Calculations on SmSbO4 (P21/c) with r²SCAN yield a Bader volume averaged over Sm sites of 15.1 Å3, a Bader volume averaged over Sb sites of 9.1 Å3 and a Bader volume averaged over O sites of 13.4 Å3.